DFT results

Q: What does DFT (r2SCAN) give for YAgCr2O8 (#82)?
A: The D_calc is 4.94 g/cc, the E_compound − E_competing phases is 7 meV/atom and the energy of cohesion is 5.16 eV/atom.

Task: estimate the DFT (r2SCAN) result for ZnMnTi2O6 (#146).
Answer: D_calc 4.92 g/cc, E_compound − E_competing phases 7 meV/atom and energy of cohesion 5.85 eV/atom